DFT results

| Crystal | Symmetry | System | Functional | Directionally averaged hole effective mass (harmonic mean) [m_0] | Strain-induced change in total energy [meV atom⁻¹] | Average in-plane normal stress (+ tensile, − compressive) [GPa] |
|---|---|---|---|---|---|---|
| ordered Si₀.₅Ge₀.₅ | P2₁/m, #11 | -1% (001) biaxial strain | DFT (r2SCAN) | 0.164 | 2.684 | -2.038 |